Calculated properties

aqueous-phase HF attack on a Ge(GeH₃)(OH)₂–H cluster representing germanium with cleavage of the Ge–H bond (with 3 extra explicit water molecules and 1 M etchant, via an associative route) was studied in ωB97M-V/C-PCM//B3LYP-D4 (remark: this method missed its lab check; the change with temperature is unreliable; ωB97M-V's barriers for Ge and SiGe are far above those from measured etch rates), where its log10 of the Eyring rate per bond in s⁻¹ (80 °C, 1 mol/L of etchant) equals -5.5.

Within PBE0-D3(BJ)/SMD//B3LYP-D4, the breaking of the Si-N bond by H₂F₃⁻(aq) in SiN_x modeled as the cluster Si(NHSiH₃)₂(OH)-NHSiH₃ (with 3 extra explicit water molecules and 1 M etchant, via an associative route) (remark: this method missed its lab check; the change with temperature is unreliable; ωB97M-V's Si-N barriers are far below those from measured etch rates) is found to have a log10 of the Eyring rate per bond in s⁻¹ (80 °C, 1 mol/L of etchant) of 3.8.

the reaction of the H₂PO₄⁻ anion with Ga(OH)₂(H₂O)–OGa(OH)₂(H₂O) (model compound for Ga₂O₃) that cleaves the Ga–O linkage in water (3 additional explicit H₂O, etchant at 1 mol L⁻¹, path starting with binding of the new group at the metal center) was studied in r2SCAN-D4/SMD//B3LYP-D4 (remark: this method missed its lab check; the change with temperature is unreliable; the metal has fewer neighbors than in many solids, so may react far more easily than its film; the metal may hold too few waters; ωB97M-V's barriers on metals are below measured ones; forms with a further bridge, which can be much lower, were left out), where its log10 of the Eyring rate per bond in s⁻¹ (80 °C, 1 mol/L of etchant) equals 8.7 and its log10 of the Eyring rate per bond in s⁻¹ (160 °C, 1 mol/L of etchant) equals 9.5.

the aqueous cleavage of the Si-Si bond of SiH(SiH3)F-SiH3 (a cluster model of silicon) by water (3 further explicit waters, in pure water, associative path) was studied in r2SCAN-D4/SMD//B3LYP-D4 (remark: this method missed its lab check; the change with temperature is unreliable), where its log10 of the Eyring rate per bond in s⁻¹ (80 °C, in pure water) equals -0.6 and its log10 of the Eyring rate per bond in s⁻¹ (160 °C, in pure water) equals 0.5.